Simulation summary

According to GGA-PBEsol, the band of the antisymmetric deformation of GeH3 bonded to Si (4 modes per cell) at the reacting site after the step Ge2H6(g) → GeH3* + GeH3* (at the two atoms of one dimer (bare Si and bare Si)) on H/Si₀.₅Ge₀.₅(001)-(2×1) (covered except at the reacting site) (slab model with a cell area of 2.5 nm²) (remark: not checked against measurements; the product may have lower forms) has an infrared intensity per cell for polarization perpendicular to the surface of 2.1 km/mol.
According to r2SCAN+rVV10, the band of the symmetric Si-C stretch of CH3 bonded to Si (mixed with the symmetric Si-O stretch of O bonded to two Si; one mode per cell) at the reacting site before the step O-SiMe3* + GaMe3 → O-GaMe2* + SiMe4 (earlier: SiMe3(NMe2) binds at O-H and loses NMe2 as HNMe2) on low-cristobalite SiO₂(101) (single-silanol coverage: 4.9 nm⁻²) (slab model with a cell area of 1.6 nm²) (remark: not checked against measurements; less sure, as it couples to atoms that were held) has an infrared intensity per cell for polarization perpendicular to the surface of 5.9 km/mol.
At the GGA-PBEsol level, the band of the skeletal bend at N bonded to two C and two Ru (mixed with the antisymmetric Ru-N stretch of N bonded to two C and two Ru; the 2nd highest in wavenumber of 3 such; one mode per cell) at the reacting site before the step NMe2* → NMe* + CH3* (earlier: NMe2 is adsorbed alone) on Ru(0001) (clean) (slab model with a cell area of 1.0 nm²) (remark: not checked against measurements) shows an infrared intensity per cell for polarization perpendicular to the surface of 0.0 km/mol.
According to r2SCAN+rVV10, the band of the Si-H stretch of SiH2 bonded to Cl and Ge (2 modes per cell) at the reacting site after the step SiH3Cl(g) → SiH2Cl* + H* (at the two atoms of one dimer (bare Si and bare Ge)) on clean, 2×1-reconstructed (001) face of silicon (slab model with a cell area of 2.4 nm²) (remark: not checked against measurements; the product may have lower forms) has an infrared intensity per cell for polarization perpendicular to the surface of 27 km/mol.
At the GGA-PBEsol level, the band of the bend of OH bonded to In and Zr (the 3rd highest in wavenumber of 3 such; one mode per cell) at the reacting site after the step O-ZrCl3* + H2O → O-ZrCl2(OH)* + HCl (earlier: ZrCl4 binds at O-H and loses Cl as HCl) on InGaZnO₄ (amorphous, surface OH: 6.9 nm⁻²) (slab model with a cell area of 1.2 nm²) (remark: not checked against measurements; one small patch, and a learned potential made the glass; other bonds also changed, which the equation doesn't show; the product may have lower forms; rough, from few k-points) shows an infrared band strength per cell, summed over the two in-plane axes of 120 km/mol.
At the r2SCAN+rVV10 level, the band of the wag of NH2 bonded to Hf and Si (the highest in wavenumber of 3 such; one mode per cell) at the reacting site after the step N-HfCl3* + N2H4 → N-HfCl2(NHNH2)* + HCl (earlier: HfCl4 binds at N-H and loses Cl as HCl) on β-Si3N4(0001) with 6.0 NH2 and 6.0 NH per nm² (1.5 nm² cell) (remark: not checked against measurements; the product may have lower forms) shows an infrared intensity per cell for polarization perpendicular to the surface of 32 km/mol.
According to GGA-PBEsol, the band of the symmetric C-H stretch of CH3 bonded to N (2 modes per cell) at the reacting site after the step SiMe3(NMe2) → SiMe3* + NMe2* on bare GaN(10-10) (slab model with a cell area of 1.0 nm²) (remark: not checked against measurements; the product may have lower forms; rough, from few k-points) has an infrared band strength per cell, summed over the two in-plane axes of 240 km/mol.
At the r2SCAN+rVV10 level, the band of the Hf-O stretch of O bonded to Hf and Si (mixed with the bend of SiH bonded to Hf and two O; the lower in wavenumber of 2 such; one mode per cell) at the reacting site after the step O-H* + SiH3(NSi2H6) → O-SiH3* + disilazane on hydroxylated m-HfO₂(-111) surface (OH coverage: 2.3 nm⁻² terminal, 2.3 nm⁻² bridging) (slab model with a cell area of 1.3 nm²) (remark: not checked against measurements; the product may have lower forms; less sure, as it couples to atoms that were held) shows an infrared intensity per cell for polarization perpendicular to the surface of 5.4 km/mol.
According to r2SCAN+rVV10, the band of the Ge-Cl stretch of Cl bonded to Ge (9 modes per cell) on Ge(111):Cl with one Cl on every atop site (slab model with a cell area of 1.2 nm²) (remark: not checked against measurements) has an infrared intensity per cell for polarization perpendicular to the surface of 53 km/mol.